Computed values

Compound; Space group; Case; Functional; Remark; CBM depth below vacuum [eV]; measured
2H-ZnSe(10-10); -; 14.0 Å film; DFT-PBEsol; -; 4.25; ZnSe (F-43m): electron affinity = 4.09 eV (approximate value)
Sn2GeSeTe2; P3m1; (11-20) surface, 6.4 Å film; HSE06@PBE; -; 4.04; -
sanmartinite (ZnWO4); -; (001)-oriented surface, 5.0 Å film; HSE06@PBE; -; 3.36; -
tetragonal ordered InP0.8Sb0.2(100); I-4m2; 4.3 Å film; optB88-vdW; -; 3.76; -
Na3PS4; -; (001) film, about 14 Å thick (on the ordered crystal's own axes), with Se for the outermost S; DFT-PBE; -; 3.60; -
Si3H; -; isolated sheet, with Br for the outermost H; PBE0@PBE; -; 3.86; -
wurtzite GaP(10-10); -; 13.4 Å film; DFT-PBE; -; 3.85; GaP (zincblende, F-43m): electron affinity = 3.8 eV (298 K)
tetragonal TlGaSe2(100); I4/mcm; 3.9 Å film; DFT-PBE; -; 4.49; -
orthorhombic Ga2AlAs3(110); Cmc2_1; 11.8 Å film; DFT (r2SCAN); -; 3.75; -
GaAsP2Se6; R3; sheet, 4 layers; HSE06@PBE; doubtful; 4.17; -
rhombohedral ordered Mg0.5Cd0.5S(11-20); R3m; 8.1 Å film; vdW-DF; -; 3.59; -
rutile HfO2(001); -; 8.0 Å film; PBE0@PBE; -; 1.30; HfO2 (phase not stated): electron affinity = 2.5 eV
monoclinic NaBiCl4; C2/m; isolated sheet, 1 layer; DFT (r2SCAN); -; 4.67; -
orthorhombic ordered Ta0.5Nb0.5As(010); Imm2; 3.4 Å film; DFT-PBEsol; -; 4.92; -
In2PAs; R3m; (11-20) surface, 8.5 Å film; DFT (r2SCAN); -; 3.88; -
wolframite InTaO4(001); -; 10.3 Å film; DFT (r2SCAN); -; 3.69; -
monoclinic YBr3; C2/m; isolated sheet, 1 layer; PBE+D3(BJ); -; 3.46; -
Bi2Se2Te; -; isolated sheet; DFT-PBE; -; 4.88; -
monoclinic ordered W0.5Mo0.5S1.5Se0.5; Cm; isolated sheet, 2 layers; r2SCAN+D3(BJ); doubtful; 4.65; -
orthorhombic Ga3PAs2(010); Imm2; 11.8 Å film; DFT (LDA); -; 4.16; -
In2PSb; P3m1; (11-20) surface, 8.7 Å film; DFT-PBEsol; -; 3.89; -
GaSe; -; isolated sheet; DFT (r2SCAN); -; 3.42; -
Na3Li3Bi2; P-6m2; (11-20) surface, 5.2 Å film; DFT-PBE; -; 2.65; -
trigonal ordered In0.5Ga0.25Al0.25Sb(11-20); P3m1; 8.9 Å film; DFT (LDA); -; 3.91; -
zinc-blende CdSe; F-43m; (110) surface, 8.8 Å film; DFT (r2SCAN); -; 4.21; CdSe (P63mc): electron affinity = 4.95 eV (approximate value)
SiO2; Cc; (010) surface, 4.4 Å film; HSE06@PBE; -; 2.40; SiO2 (amorphous): electron affinity = 0.9 eV (298 K)
3R-MoS2; R3m; sheet, 2 layers; LAK; doubtful; 4.41; MoS2 (P63/mmc): electron affinity = 4 eV
tetragonal Cs2SnBrCl5(100); I4mm; 14.8 Å film; DFT-PBEsol; -; 4.66; -
trigonal SbI3; -; isolated sheet, 2 layers; HSE06@PBE; -; 3.69; -
rhombohedral ordered Cs0.5Rb0.5H(11-20); R-3m; 8.8 Å film; WC; -; 0.84; -
cubic Ba2YNbO6(110); Fm-3m; 5.9 Å film; WC; -; 2.05; -
BaZnF4; Cmc21; (010) surface, 14.6 Å film; B3LYP; -; 1.75; -